First-principles data

| crystal | space group | theory | MLIP-relaxed volume (no DFT relaxation) [A^3/atom] | formation energy from a machine-learning potential on its own relaxed structure without DFT relaxation [eV per atom] | energy relative to competing phases from a machine-learning potential, on a geometry optimized with the potential but not with DFT [meV/atom] |
|---|---|---|---|---|---|
| TaCuSi | I4/mmm | a learned potential, on a structure that the potential relaxed and DFT didn't | 13.81 | -0.401 | 15 |
| Sc₃Zn₂B₄ | P3̄m1 | a learned potential, on a structure that the potential relaxed and DFT didn't | 12.87 | -0.604 | 104 |
| RuAl₆Ge₂ | P6̄2m | a learned potential, on a structure that the potential relaxed and DFT didn't | 16.38 | -0.205 | 57 |
| Tl2In3 | I-43d | a learned potential, on a structure that the potential relaxed and DFT didn't | 28.85 | 0.141 | 143 |
| Ti₂GeV₂O₁₁ | C2/c | a learned potential, on a structure that the potential relaxed and DFT didn't | 10.02 | -2.581 | 38 |
| Ti₆GaAsH₂ | P4/mmm | a learned potential, on a structure that the potential relaxed and DFT didn't | 12.96 | -0.463 | 93 |
| Mg₃Cu₁₂Si₄ | I4̄3d | a learned potential, on a structure that the potential relaxed and DFT didn't | 12.81 | -0.050 | 90 |
| TlBaInMoO₆ | F4̄3m | a learned potential, on a structure that the potential relaxed and DFT didn't | 13.55 | -2.106 | 92 |
| Li₅Si₂B₁₂ | Amm2 | a learned potential, on a structure that the potential relaxed and DFT didn't | 10.66 | -0.156 | 84 |
| Sc₂NS | R3̄m | a learned potential, on a structure that the potential relaxed and DFT didn't | 14.10 | -2.067 | 40 |
| Pd2In8As9 | I-4m2 | a learned potential, on a structure that the potential relaxed and DFT didn't | 26.08 | -0.261 | 115 |
| Ag2Hg3Ga2S2Cl6 | P-1 | a learned potential, on a structure that the potential relaxed and DFT didn't | 25.38 | -0.794 | 31 |